First-principles data

## beta-Si3N4 (P63/m), C on Si's site next to Mg on Si's site, charge 0, C1 symmetry
PBEsol at r2SCAN's lattice results
remark: further local modes may be missing
minimum C-N bond distance at the defect site: 1.319 Å

## hydroxylated α-cristobalite SiO₂(101) (single silanols, 4.9 OH/nm²), C atom (in C7H15N2, which has no bond to the surface; bonded to N and 2 C; one of 2 alike) of reacted N,N'-dimethyl-2,4-pentanediimine (enamine) (turned into C7H15N2 (with H from the slab, with no bond to the surface)), surface coverage 0.61 nm⁻²
r2SCAN+rVV10 results
remark: other products may be lower
r(C-N): 1.33 Å
smallest bond length d(C–C): 1.39 Å
maximum bond distance r_max(C–C): 1.49 Å
height along the surface normal, measured from the adsorbate-free slab's topmost heavy atom: 1.8 Å